Calculations on a neutral Ti-on-Au antisite in TiFe4Au [F-43m] (24-atom cell, from the pure elements) with SevenNet-l3i5 (machine-learned potential) yield a formation energy of -1.76 eV.
With PET-OMat-S (machine-learned potential), we obtain for a neutral In-on-Pt antisite in Sc4PtIn3 [P4/mmm] (32-atom cell, from the pure elements) a formation energy of 2.05 eV.